Computed values

We ran r²SCAN on Cu2 Gd1 O2 Te2 Y1 [P4mm, no. 99] and found that its Néel temperature is 3.1 K, its molecular-field ordering temperature is 7.6 K, its Weiss temperature θW is -7.9 K, its magnon bandwidth W is 0.56 meV and its maximum spin wave speed c_max is 0.24 km s⁻¹.